DFT results

According to HSE06@PBE, paraelectric LN (R-3c) (uniaxial strain ε = +1% along [1-100]) has a theoretical smallest valence-to-conduction band gap at the same k-point of 4.582 eV. As measured, unstrained LiNbO3 (R3c) has a smallest direct gap of 3.9 eV (single crystal, 298 K, direct transition). At the PBE level, Tb2Ni12P7 (P-6) shows a volume of 12.4 Å3/atom. According to PBEsol, KLaZr2Se6 (P4/mmm) (at 3 GPa) has a relative volume change of -4.172 %. According to PET-OMAD-S (machine-learned potential), TlBi2 (P6/mmm) has a volume of 30.4 Å3/atom. According to PET-OMAD-S (machine-learned potential), Sn3C2Ge (P3m1) (remark: without LO-TO splitting) has a maximum zone-center phonon frequency (no LO-TO splitting) of 564 cm⁻¹. At the PBEsol+U level, calcite-type scandium orthoborate shows a mh* (harmonic average over directions) of 1.652 m0. According to HSE03, GeSi2O6 (C2) has a theoretical smallest valence-to-conduction band gap at the same k-point of 6.393 eV. According to SevenNet-0 (machine-learned potential), Y2Re4SiGeC2 (Amm2) (+1.6% (001) biaxial strain) has an E(ε) − E(0) of 4.788 meV per atom and an average of the two in-plane principal stresses (tension taken as positive) of 3.005 GPa.